Calculated properties

Crystal, System, Functional, Remark, Result
Ba-alloyed SrTiO3 perovskite with 4 Ba on the Sr sublattice per 8 formula units, "one quasi-random cell, (110) film at 0% biaxial strain, space group Cc, pseudocubic axes a ≤ b, single domain at 0 K and fixed strain", r²SCAN+rVV10 with PBEsol's Born charges and ε∞, "this method missed its lab check; for one orientation of the dopants; seems to include a switch that may be irreversible; the cell is polar, so this may be a frozen ferroelectric's response; r2SCAN+rVV10 missed a lab check of how strain shifts anatase's soft mode; omits the quantum motion that keeps real SrTiO3 non-polar", "change in out-of-plane polarization from 0 to 1 MV/cm, for the softer sign of the field 52.96 μC cm⁻²; volumetric energy storage density (ESD) at 1 MV/cm across the film thickness in the softer bias polarity 4.58 J/cm³"
"(Na, Nb) co-substituted perovskite CaTiO3 (4 Na on Ca sites and 4 Nb on Ti sites per 8 formula units)", "constant-strain, single-domain values at 0 K for one stress-free quasirandom P1 structure, pseudocubic axes ordered a ≤ b ≤ c", r²SCAN+rVV10 with PBEsol's Born charges and ε∞, "this method missed its lab check; the perovskite cell's tilts and polarity may come from its cation order; seems to include a switch that may be irreversible; the cell is polar, so this may be a frozen ferroelectric's response; its force constants are noisier than usual; r2SCAN+rVV10 overestimates undoped CaTiO3's permittivity", "induced polarization along the a axis at 1 MV/cm for the softer field polarity 20.80 μC cm⁻²; energy-storage density W at E = 1 MV/cm (E ∥ a, softer sense) 9.18 J/cm³"